Simulation summary

HSE06 hybrid DFT gives orthorhombic Y2CoRu3P4 in C222 an average DOS within approximately ±0.4 eV of the Fermi level of 0.274 states/eV per atom, a largest normal-mode wavenumber at the simulation cell's Brillouin-zone center of 446.9 1/cm and an alloy formation enthalpy from the I4/mmm parent compounds YCo2P2 and YRu2P2 of 57.28 meV/atom. HSE06 hybrid DFT predicts that orthorhombic MnFe2Al3 in Cmmm (on the lattice of MnFe2Ga3) has an average DOS within approximately ±0.4 eV of the Fermi level of 0.311 states/eV per atom and a maximum local spin moment of 3.706 μ_B. MVS gives B3P2Bi in P3m1 an average DOS within approximately ±0.4 eV of the Fermi level of 0.073 states/eV per atom. DFT (PBEsol) gives rhombohedral NbV2S3 in R32 an average DOS within approximately ±0.4 eV of the Fermi level of 0.719 states/eV per atom, a G_Hill of 118.4 GPa, a Hill-averaged Young's modulus of 293.7 GPa, a largest normal-mode wavenumber at the simulation cell's Brillouin-zone center of 423.0 1/cm, an alloy formation enthalpy from the P-6m2 parent compounds NbS and VS of 26.12 meV/atom and a Voigt-Reuss-Hill Poisson ratio ν_VRH of 0.240. DFT-LDA gives Zr3V3Au2 in R32 an average DOS within approximately ±0.4 eV of the Fermi level of 1.057 states/eV per atom. revTPSS gives orthorhombic MgRuO4 in Pnc2 an average DOS within approximately ±0.4 eV of the Fermi level of 0.637 states/eV per atom. HSE06 hybrid DFT predicts that trigonal MoZr3STe7 in P3m1 has an average DOS within approximately ±0.4 eV of the Fermi level of 0.284 states/eV per atom. DFT (PBEsol) gives monoclinic BaNbP2O8 in C2/m (+2.25% uniaxial strain along [100]) (remark: doubtful: a missing or small moment may come from starting with too little spin, or none) an average DOS within approximately ±0.4 eV of the Fermi level of 0.521 states/eV per atom. MS1 predicts that tetragonal LaW2SiGeC in P4mm has an average DOS within approximately ±0.4 eV of the Fermi level of 0.418 states/eV per atom and an alloy formation enthalpy from the P4/mmm parent compounds LaW2Si2C and LaW2Ge2C of -2.478 meV/atom. optPBE-vdW predicts that rhombohedral Pb3Si4 in R-3m has an average DOS within approximately ±0.4 eV of the Fermi level of 0.142 states/eV per atom. DFT (PBEsol) gives tetragonal Ba3W2N6 in I4/mmm an average DOS within approximately ±0.4 eV of the Fermi level of 0.140 states/eV per atom, a G_Hill of 58.14 GPa, a Hill-averaged Young's modulus of 149.6 GPa, an elastic stiffness constant C11 of 246.5 GPa, an elastic stiffness constant C12 of 119.6 GPa and an elastic stiffness constant C13 of 59.19 GPa. SCAN predicts that monoclinic SnGe4 in C2/m has an average DOS within approximately ±0.4 eV of the Fermi level of 0.051 states/eV per atom. vdW-DF predicts that orthorhombic Mn2InB2 in Cmmm has an average DOS within approximately ±0.4 eV of the Fermi level of 0.711 states/eV per atom. r2SCAN meta-GGA gives orthorhombic LaCo2NiCu2 in Cccm (remark: doubtful: the average over energy may be far from the value at the Fermi level itself, and can even change the other way) an average DOS within approximately ±0.4 eV of the Fermi level of 0.603 states/eV per atom. HSE06 hybrid DFT predicts that Co2Al2PbSi in Imma (on the lattice of Co2Al2SiGe) has an average DOS within approximately ±0.4 eV of the Fermi level of 0.381 states/eV per atom. r2SCAN meta-GGA predicts that tetragonal BaSrMg2 in P4/mmm has an average DOS within approximately ±0.4 eV of the Fermi level of 0.893 states/eV per atom, a G_Hill of 11.04 GPa, a Hill-averaged Young's modulus of 27.56 GPa, a largest normal-mode wavenumber at the simulation cell's Brillouin-zone center of 168.9 1/cm, an alloy formation enthalpy from the Pmma parent compounds BaMg and SrMg of 9.626 meV/atom and a Voigt-Reuss-Hill Poisson ratio ν_VRH of 0.248.